Simulation summary

SiO2 (P6322), Fe substituting for Si, 1 in 12 by DFT (PBEsol) => net spin moment of the cell 3.998 μB, largest spin moment on one atom 3.132 μB
Ga2In2PSb3(11-20) (R-3m, #166), t_film = 7.9 Å by hybrid DFT (HSE06) (remark: doubtful: it includes the strain energy of another functional's geometry) => surface energy 0.28 J/m²
In2RbCsO2(010) (Cm, #8), t_film = 3.6 Å by DFT (r2SCAN) (remark: doubtful: the cells may differ in a second way, such as a distortion that only some of them made, so their differences needn't come from the stated change) => surface energy 0.23 J/m²
Ru2Ag3LiO6(010) (C2/m, #12), t_film = 13.3 Å by DFT (r2SCAN) => density of states within about 0.2 eV of the Fermi level 0.286 states/eV per atom, spin polarisation near the Fermi level -56.73 %, largest spin moment on one atom 1.250 μB
Ti3SiGe2 (P63/mmc, #194) by HISS => density of states within about 0.4 eV of the Fermi level 0.208 states/eV per atom
Nb2Ta2Hf(0001) (R-3m, #166), t_film = 9.5 Å by r2SCAN+SOC => calculated band gap 0.00 eV
Nb9Zr2 (C2/m, #12) by DFT (r2SCAN) => mean distance from Zr to its 8 nearest neighbours 2.979 Å
Hf4ZrCo5 (P4/mmm), (110) surface, 6.6 Å film by DFT (PBEsol) (remark: doubtful) => density of states within about 0.2 eV of the Fermi level 0.734 states/eV per atom
Sn2Ca3O7 (Cmc21, #36), nitrogen incorporated on the oxygen sublattice (next to 2 Ca and 2 Sn), 1 in every 14 substituted by DFT (PBEsol) => net spin moment of the cell 1 μB, largest spin moment on one atom 0.639 μB
FeNaGe2O6 pyroxene by MACE-MPA-0 (machine-learned potential) (remark: not the ground state) => volume 12.3 Å³ per atom
Sn2OFBr(110) (Cmme, #67), t_film = 5.1 Å by DFT (LDA) (remark: doubtful: it includes the strain energy of another functional's geometry) => surface energy 0.40 J/m²
Zn7CdS6Te2 (P3m1, #156), neutral sulfur vacancy (site 6 of 6), calculated in a cell of 48 atoms by HSE03 => calculated widest gap near the Fermi level 0.727 eV, calculated gap between filled and empty levels 0.727 eV